Simulation summary

Crystal, Theory, Remark, Electron barrier [eV], Hole barrier [eV]
V5Si3(101) [I4/mcm]/AlN(10-10) [P63mc], r²SCAN+rVV10 with HSE06 band edges, this method failed a lab check: a barrier's change between two metals on one substrate, 2.66, 2.98
"LaZn5(10-10) [P6/mmm]/Ge(100) [Fd-3m], lattice match 2", r²SCAN+rVV10 with HSE06 band edges, this method failed a lab check: a barrier's change between two metals on one substrate, 0.633, 0.0383